AlN(10$\bar{1}$0) with one NH$_2$ on each surface Al atom and one H on each surface N atom, Al atom (in CH6AlN2; bonded to N and C, and to 2 N of the surface) of the adsorbed product of the step N-AlMe2* + N2H4 → N-AlMe(NHNH2)* + CH4 (earlier: AlMe3 monomer binds at N-H and loses Me as CH4), coverage 1.08 per nm² / PBEsol ΔSCF on r2SCAN+rVV10 geometries (remark: its lab check passed, but had no case like this; the product may have lower forms) / core-level Al 2p3/2 binding-energy shift (relative to the substrate's own line) -0.09 eV